Simulation summary

RhSbSe4 [C2/m] by r2SCAN+rVV10 => isochoric specific heat at 298 K 0.262 J/(g K)